Computed values

Task: estimate the EAM (force field) result for Mo5W4Al (P4/mmm).
Answer: stiffness matrix element C44 107.5 GPa, Poisson's ratio νH in the Hill approximation 0.297, longitudinal wave speed cL in a polycrystal 5.509 km s⁻¹, aggregate shear-wave velocity VS 2.962 km s⁻¹ and Debye temperature from elastic constants 390.9 K

Task: estimate the GGA-PBEsol result for BaTaRhO6 (P312).
Answer: stiffness matrix element C44 32.17 GPa, max. atomic spin moment ms 1.039 μ_B, Poisson's ratio νH in the Hill approximation 0.338, longitudinal wave speed cL in a polycrystal 4.731 km s⁻¹, aggregate shear-wave velocity VS 2.342 km s⁻¹ and Debye temperature from elastic constants 316.3 K

Task: estimate the PET-OMat-S (machine-learned potential) result for Co5CuGa4 (P4/mmm).
Answer: stiffness matrix element C44 108.8 GPa, Poisson's ratio νH in the Hill approximation 0.320, longitudinal wave speed cL in a polycrystal 5.450 km s⁻¹, aggregate shear-wave velocity VS 2.806 km s⁻¹ and Debye temperature from elastic constants 410.7 K

Task: estimate the SevenNet-l3i5 (machine-learned potential) result for La₃Au₂ (I4/mmm) (remark: doubtful: it relaxed to a cell whose proportions differ from the given one's by over 8%).
Answer: stiffness matrix element C44 12.36 GPa, Poisson's ratio νH in the Hill approximation 0.369, longitudinal wave speed cL in a polycrystal 2.646 km s⁻¹, aggregate shear-wave velocity VS 1.205 km s⁻¹ and Debye temperature from elastic constants 129.8 K

Q: What does r²SCAN give for LiHfPd₂ (Fm3̄m)?
A: The stiffness matrix element C44 is 32.90 GPa and the Poisson's ratio νH in the Hill approximation is 0.441.

Q: What does PET-OMAD-S (machine-learned potential) give for SrPbBi₂ (P4/mmm)?
A: The stiffness matrix element C44 is 21.51 GPa, the Poisson's ratio νH in the Hill approximation is 0.337, the longitudinal wave speed cL in a polycrystal is 2.546 km s⁻¹, the aggregate shear-wave velocity VS is 1.262 km s⁻¹ and the Debye temperature from elastic constants is 134.4 K.

Q: What does PET-OMat-S+D3(BJ) (machine-learned potential) give for neptunium triiodide (NpI₃) (P6₃/m) (remark: not the ground state)?
A: The stiffness matrix element C44 is 27.28 GPa, the Poisson's ratio νH in the Hill approximation is 0.286, the longitudinal wave speed cL in a polycrystal is 2.551 km s⁻¹, the aggregate shear-wave velocity VS is 1.396 km s⁻¹ and the Debye temperature from elastic constants is 140.2 K.

Task: estimate the PET-OMat-S (machine-learned potential) result for PbTeWO₆ (P3).
Answer: stiffness matrix element C44 19.17 GPa, Poisson's ratio νH in the Hill approximation 0.260, longitudinal wave speed cL in a polycrystal 3.287 km s⁻¹, aggregate shear-wave velocity VS 1.872 km s⁻¹ and Debye temperature from elastic constants 245.2 K